Simulation summary

- In2ScAg3Te6 [C2, #5]: r2SCAN0 atomic volume 34 Å3/atom
- VOCl2Br [C2/m, #12]: DFT (r2SCAN) (remark: doubtful) average electron effective mass 2.11 m_0